Computed values

Crystal & Space group & System & Functional & Remark & Result \\
\hline
CaMnO3 & Pnma & (101) surface & DFT (r2SCAN) & may be polar & surface energy 1.44 J/m2 \\
GeNZr2 & P63/mmc, hexagonal & interstitial beryllium (Be_i) & DFT (r2SCAN) & - & binding energy of one added Be atom -0.05 eV; volume that one added Be atom takes up 4.6 Å³; change of the cell's net moment with one Be atom added 0.00 μB \\
HfO48Si16W7 & C2, monoclinic & - & r2SCAN+U & - & shear modulus 37 GPa; Young's modulus 99 GPa \\
dolomite-type B2O6SnSr & - & - & r2SCAN, averaged at 300 K, over all directions & - & mean hole mass 3.76 mₑ \\
Er2MgTe4 & Fd-3m, cubic & - & r2SCAN+rVV10 & - & bulk modulus 46 GPa \\
Sr7Cu16ZnO24 & Cm & - & r2SCANh & - & volume 12.9 Å³/atom \\
Ta3NbC4 & P-6m2 & - & DFT (r2SCAN) & - & shear modulus 225 GPa; Young's modulus 550 GPa \\
Mo7Nb3 & C2/m, monoclinic & (31-2) surface plane & r2SCAN+rVV10 & - & work function 4.59 eV \\